Ag5ScZn6 (Immm) was studied in r2SCAN meta-GGA, where its hyperbolic spectral bandwidth Δ(ħω) equals 0.00 eV and its avg. Im ε_inter for λ from 800 to 2500 nm equals 58. Cu6Mg5Sc (Cmmm) was studied in r2SCAN meta-GGA, where its hyperbolic spectral bandwidth Δ(ħω) equals 0.00 eV and its avg. Im ε_inter for λ from 800 to 2500 nm equals 52. AgAuCa (Imm2) was studied in r2SCAN meta-GGA, where its hyperbolic spectral bandwidth Δ(ħω) equals 0.00 eV and its avg. Im ε_inter for λ from 800 to 2500 nm equals 22. La2RhPt7P (Amm2) was studied in r2SCAN meta-GGA, where its hyperbolic spectral bandwidth Δ(ħω) equals 0.00 eV and its avg. Im ε_inter for λ from 800 to 2500 nm equals 41. Mo2Pd3 (I4/mmm) was studied in r2SCAN meta-GGA, where its hyperbolic spectral bandwidth Δ(ħω) equals 0.00 eV and its avg. Im ε_inter for λ from 800 to 2500 nm equals 69. BiPt2Te2 (P6_3/mmc) was studied in r2SCAN+rVV10, where its hyperbolic spectral bandwidth Δ(ħω) equals 0.00 eV and its avg. Im ε_inter for λ from 800 to 2500 nm equals 52. Within r2SCAN meta-GGA, Ni5SbZn2 (I4/mmm) is found to have a hyperbolic spectral bandwidth Δ(ħω) of 0.00 eV and an avg. Im ε_inter for λ from 800 to 2500 nm of 39. NiRh2Zn8 (Immm) was studied in r2SCAN meta-GGA, where its hyperbolic spectral bandwidth Δ(ħω) equals 0.00 eV and its avg. Im ε_inter for λ from 800 to 2500 nm equals 39. Within r2SCAN meta-GGA, Ge3La2Ni4Zn (P-4m2) is found to have a hyperbolic spectral bandwidth Δ(ħω) of 0.00 eV and an avg. Im ε_inter for λ from 800 to 2500 nm of 31. Within r2SCAN meta-GGA, Pt6SnY2 (C2/m) is found to have a hyperbolic spectral bandwidth Δ(ħω) of 0.00 eV and an avg. Im ε_inter for λ from 800 to 2500 nm of 36. Ga5Rh3Sr2 (Ibam) was studied in r2SCAN meta-GGA, where its hyperbolic spectral bandwidth Δ(ħω) equals 0.00 eV and its avg. Im ε_inter for λ from 800 to 2500 nm equals 39. Au2CuPt (P4/mmm) was studied in r2SCAN meta-GGA, where its hyperbolic spectral bandwidth Δ(ħω) equals 0.00 eV and its avg. Im ε_inter for λ from 800 to 2500 nm equals 21. Within r2SCAN meta-GGA, Ir6Sc5Ti (Immm) is found to have a hyperbolic spectral bandwidth Δ(ħω) of 0.00 eV and an avg. Im ε_inter for λ from 800 to 2500 nm of 36. YPt4CuGa2 (R-3m) was studied in r2SCAN meta-GGA, where its hyperbolic spectral bandwidth Δ(ħω) equals 0.00 eV and its avg. Im ε_inter for λ from 800 to 2500 nm equals 38. Within r2SCAN meta-GGA, AlGa5 (P2_1/m) is found to have a hyperbolic spectral bandwidth Δ(ħω) of 0.00 eV and an avg. Im ε_inter for λ from 800 to 2500 nm of 56. Within r2SCAN meta-GGA, HfOSc2Zr (P4/mmm) is found to have a hyperbolic spectral bandwidth Δ(ħω) of 0.00 eV and an avg. Im ε_inter for λ from 800 to 2500 nm of 37. HfPtZn11 (C2/m) was studied in r2SCAN meta-GGA, where its hyperbolic spectral bandwidth Δ(ħω) equals 0.00 eV and its avg. Im ε_inter for λ from 800 to 2500 nm equals 49. Ta6NbPd (Cmmm) was studied in r2SCAN meta-GGA, where its hyperbolic spectral bandwidth Δ(ħω) equals 0.00 eV and its avg. Im ε_inter for λ from 800 to 2500 nm equals 71. GaIn2Ir2 (Immm) was studied in r2SCAN meta-GGA, where its hyperbolic spectral bandwidth Δ(ħω) equals 0.00 eV and its avg. Im ε_inter for λ from 800 to 2500 nm equals 39. Ag2AuPd6 (Fmmm) was studied in r2SCAN meta-GGA, where its hyperbolic spectral bandwidth Δ(ħω) equals 0.00 eV and its avg. Im ε_inter for λ from 800 to 2500 nm equals 39. Within r2SCAN meta-GGA, CaLa3Pt2 (Pmc2_1) is found to have a hyperbolic spectral bandwidth Δ(ħω) of 0.00 eV and an avg. Im ε_inter for λ from 800 to 2500 nm of 37. Within r2SCAN meta-GGA, AuBa2Sr2 (P4/mmm) is found to have a hyperbolic spectral bandwidth Δ(ħω) of 0.00 eV and an avg. Im ε_inter for λ from 800 to 2500 nm of 26. Ag2Cu4La3 (C2/m) was studied in r2SCAN meta-GGA, where its hyperbolic spectral bandwidth Δ(ħω) equals 0.00 eV and its avg. Im ε_inter for λ from 800 to 2500 nm equals 43. SrCuZn6 (P4/mmm) was studied in r2SCAN meta-GGA, where its hyperbolic spectral bandwidth Δ(ħω) equals 0.00 eV and its avg. Im ε_inter for λ from 800 to 2500 nm equals 48. Within r2SCAN meta-GGA, Mg2PdAl6 (P-3m1) is found to have a hyperbolic spectral bandwidth Δ(ħω) of 0.00 eV and an avg. Im ε_inter for λ from 800 to 2500 nm of 58. Within r2SCAN meta-GGA, Si2SnY2 (P4/mbm) is found to have a hyperbolic spectral bandwidth Δ(ħω) of 0.00 eV and an avg. Im ε_inter for λ from 800 to 2500 nm of 41. Within r2SCAN meta-GGA, Ca3Au2Al4 (C2/m) is found to have a hyperbolic spectral bandwidth Δ(ħω) of 0.00 eV and an avg. Im ε_inter for λ from 800 to 2500 nm of 33. Ag6ZnGa8 (R-3) was studied in r2SCAN meta-GGA, where its hyperbolic spectral bandwidth Δ(ħω) equals 0.00 eV and its avg. Im ε_inter for λ from 800 to 2500 nm equals 69. BaMgPt2Ga (I-4m2) was studied in r2SCAN meta-GGA, where its hyperbolic spectral bandwidth Δ(ħω) equals 0.00 eV and its avg. Im ε_inter for λ from 800 to 2500 nm equals 32. Within r2SCAN meta-GGA, Ca3MgPd4 (P4/mmm) is found to have a hyperbolic spectral bandwidth Δ(ħω) of 0.00 eV and an avg. Im ε_inter for λ from 800 to 2500 nm of 32. Within r2SCAN meta-GGA, Ir3LaMg3Y2 (Amm2) is found to have a hyperbolic spectral bandwidth Δ(ħω) of 0.00 eV and an avg. Im ε_inter for λ from 800 to 2500 nm of 40. AuCaGe2Pd (I-4m2) was studied in r2SCAN meta-GGA, where its hyperbolic spectral bandwidth Δ(ħω) equals 0.00 eV and its avg. Im ε_inter for λ from 800 to 2500 nm equals 20.